{"compound": "amorphous Si3N4 with 4.3 NH2 and 4.3 NH per nm²", "system": "reaction N-H* + WOCl4 → N-WCl4(OH)*, 1.16 nm² cell, gas at 10 Pa", "method": "transition-state theory on r2SCAN+rVV10", "remark": "this method missed its lab check on sticking probabilities; includes a surface proton's move; its edge-sharing tetrahedra may be unusually reactive; one patch of a glass that a learned potential made; other bonds change too; the product can fall back, so it assumes a further step that takes 1 s; the slab has a lower form", "log10 of the net rate per site in s⁻¹, ignoring competing reactions (150 °C)": -4.6, "log10 of the net rate per site in s⁻¹, ignoring competing reactions (250 °C)": -3.7, "log10 of the net rate per site in s⁻¹, ignoring competing reactions (350 °C)": -3.2, "log10 of the net rate per site in s⁻¹, ignoring competing reactions (450 °C)": -4.1}
{"compound": "clean Ru(0001) surface", "system": "reaction HfCp(NMe2)3 → Hf(C5H5)(NMe2)2* + NMe2* (HfCp(NMe2)3 = (cyclopentadienyl)tris(dimethylamido)hafnium) at a full inhibitor layer of 1,2,4-triazole (bound by triazole → C2H3N3*; 3.8 per nm²), less one molecule per cell,, lateral cell area 1.57 nm², under 10 Pa of gas", "method": "transition-state theory on optB88-vdW//r2SCAN+rVV10", "remark": "not checked against measurements; an unconfirmed saddle; the product can fall back, so it assumes a further step that takes 1 s; with estimated vibrations", "log10 of the net rate per site in s⁻¹, ignoring competing reactions (150 °C)": -9.7, "log10 of the net rate per site in s⁻¹, ignoring competing reactions (250 °C)": -11.7, "log10 of the net rate per site in s⁻¹, ignoring competing reactions (350 °C)": -13.1}
{"compound": "amorphous Al2O3 with 7.2 OH per 100 Å² of surface", "system": "reaction C4H11O3Si* + H* → C4H10 + H2O3Si* at a full inhibitor layer of butyltrihydroxysilane (bound by Si(nBu)(OH)3 + OH* → SiC4H11O3* + H2O; 3.6 per nm²), 1.11 nm² periodic slab model", "method": "transition-state theory on HSE06-D3(BJ)//r2SCAN+rVV10", "remark": "r2SCAN+rVV10 missed its lab check on layers' densities and losses; a higher saddle may lie on the way; one patch of a glass that a learned potential made; the slab has a lower form", "log10 of the net rate per site in s⁻¹, ignoring competing reactions (150 °C)": -11.3, "log10 of the net rate per site in s⁻¹, ignoring competing reactions (250 °C)": -6.7, "log10 of the net rate per site in s⁻¹, ignoring competing reactions (350 °C)": -3.6, "log10 of the net rate per site in s⁻¹, ignoring competing reactions (450 °C)": -1.3}
{"compound": "amorphous SiO2 with 4.1 OH per 100 Å² of surface", "system": "reaction O-H* + Ru(tmm)(CO)3 → O-Ru(CO)3(tmm·H)* (Ru(tmm)(CO)3 = tricarbonyl(trimethylenemethane)ruthenium) at a full inhibitor layer of butanoic acid (bound by nPrCOOH + OH* → C4H7O2* + H2O; 3.4 per nm²), lateral cell area 1.45 nm², under 10 Pa of gas", "method": "transition-state theory on ωB97M-V//r2SCAN+rVV10", "remark": "not checked against measurements; an unconfirmed saddle; one patch of a glass that a learned potential made; the product can fall back, so it assumes a further step that takes 1 s; the slab has a lower form; with estimated vibrations", "log10 of the net rate per site in s⁻¹, ignoring competing reactions (150 °C)": -21.7, "log10 of the net rate per site in s⁻¹, ignoring competing reactions (250 °C)": -20.3, "log10 of the net rate per site in s⁻¹, ignoring competing reactions (350 °C)": -19.3}